r²SCAN+D3(BJ) run on monoclinic SbSe2 (#12), starting from the C2 structure finished: shortest distance between antimony and a neighbouring atom = 2.599 Å
HSE12s+SOC run on orthorhombic Cu2La2O5 (#55), -2.4% (001) biaxial strain finished: DOS within ~0.4 eV of E_F = 0.187 states/eV per atom